Formula	Space group	Case	Functional	Remark	Result
monoclinic MgNi6In5	C2/m	-	DFT-r2SCAN	-	minimum interatomic distance 2.639 Å
tetragonal Ba3Sr4	I4/mmm	K substituting for Sr (K_Sr) (next to 6 Ba and 8 Sr), 1 out of 20	r²SCAN+SOC	-	mean density of states in a window of roughly ±0.4 eV centred on E_F 1.411 states/eV per atom
tetragonal Al2AsBi	I-42d	(110) slab, thickness t = 8.5 Å	DFT-HSE06	-	specific surface energy 0.58 J/m^2
CsRbAuP	Amm2	Ge substituting for P (6-fold site), 1 in 8	DFT-r2SCAN	-	substitutional energy 1.33 eV
monoclinic Zr8N3O2	C2/m	(110) slab, thickness t = 16.5 Å	DFT-r2SCAN	-	mean density of states in a window of roughly ±0.2 eV centred on E_F 0.551 states/eV per atom
tetragonal TiNbSi2As2	P4mm	-	DFT-r2SCAN	-	a-axis lattice constant 3.482 Å; cell parameter along the c axis 7.882 Å
Fe2Co2PtNi	P-3m1	(11-20) surface, 8.1 Å film	HISS	-	largest local spin magnetic moment μ_spin 3.499 μ_B
monoclinic Mo2Sb3	C2/m	-	SOGGA	-	mean density of states in a window of roughly ±0.4 eV centred on E_F 0.480 states/eV per atom
tetragonal germanium phosphide	I4mm	neutral Ge-on-P antisite (Ge_P), supercell of 32 atoms	DFT-HSE06	-	mean density of states in a window of roughly ±0.4 eV centred on E_F 0.214 states/eV per atom
rhombohedral Mn2InTaO6	R3	N substituting for O (N_O) (site 1 of 2), 1 out of 24	DFT-PBEsol	-	M_tot per cell 1 μ_B; largest local spin magnetic moment μ_spin 4.089 μ_B
monoclinic SrMnZrN3	P21/m	(110) slab, thickness t = 9.0 Å	MACE-MPA-0 (machine-learned potential)	-	specific surface energy 1.01 J/m^2
hexagonal NbCu2	P6/mmm	(10-11) slab, thickness t = 10.5 Å	DFT-HSE06	doubtful: it includes the strain energy of another functional's geometry	specific surface energy 2.07 J/m^2
monoclinic MnCoP6	C2/m	neutral Mn vacancy (V_Mn), 32-atom supercell, referenced to the pure elements	DFT-HSE06	doubtful: it includes the strain energy of another functional's geometry	formation enthalpy 3.12 eV
stillwellite-type strontium borophosphate	-	neutral H at an interstitial site (H_i), supercell of 24 atoms	RS-DDH	-	theoretical widest DOS gap near the Fermi level E_F 6.154 eV; theoretical highest occupied to lowest unoccupied eigenvalue gap 6.154 eV; M_tot per cell 1 μ_B
monoclinic Ta2WS5Se	Cm	N substituting for S (N_S) (site 3 of 3), 1 out of 20	r²SCAN+SOC	-	mean density of states in a window of roughly ±0.4 eV centred on E_F 0.430 states/eV per atom
cubic TiWMn4	F-43m	Zr substituting for Ti (Zr_Ti), 1 out of 4	DFT-r2SCAN	-	a-axis lattice constant 6.683 Å; ⟨d_NN⟩ (dopant site, 16-fold coordination) 2.844 Å; relative variation of the volume per atom 1.706 %
cubic YRhPdIn	F-43m	Ir substituting for Rh (Ir_Rh), 1 out of 8	N12	-	substitutional energy 0.33 eV
trigonal Sc3MnAl3Si2	P31m	neutral Sc vacancy (V_Sc), supercell of 27 atoms	HISS	not the ground state; doubtful	M_tot per cell 8.769 μ_B
Mg2CdZn2Se5	I-4m2	neutral Mg vacancy, 30-atom cell, from the pure elements	DFT (LDA)	doubtful: it includes the strain energy of another functional's geometry	formation enthalpy 5.08 eV
hexagonal Zr6MnSi2	P-62m	-	DFT-PBEsol	-	mean density of states in a window of roughly ±0.4 eV centred on E_F 1.005 states/eV per atom; Hill shear modulus 50.87 GPa; Young's modulus E in the Hill approximation 134.8 GPa; elastic tensor component C11 206.7 GPa; elastic tensor component C12 84.18 GPa; elastic tensor component C13 110.8 GPa
MnSeF	P3m1	sheet, 4 layers	DFT-HSE06	doubtful	vacuum work function 6.05 eV
trigonal LiTl2GaF6	P-3m1	(11-20) slab, thickness t = 5.9 Å	DFT-r2SCAN	-	CBM depth below vacuum 2.10 eV
LaAgF4	P4/mmm	-	DFT-HSE06	-	theoretical direct band gap 4.905 eV
hexagonal VPd3	P63/mmc	-	PBEsol+DMFT	-	largest long-lived d-shell local moment in the paramagnetic state 1.410 μ_B; maximum instantaneous local moment of a d shell 2.325 μ_B